We ran r2SCAN on BPO4 in P-43n and found that its density is 2.25 g cm⁻³, its energy relative to competing phases is 16 meV per atom and its atomization energy per atom is 5.95 eV/atom. When BPO4 (tetragonal, I-4) is measured, the density is 2.807 g/cm³ (X-ray density, hydrothermally grown). When WCrCl₄F₂ in P4/m is calculated with r²SCAN+U, the density is 4.04 g cm⁻³ and the energy relative to competing phases is 183 meV per atom.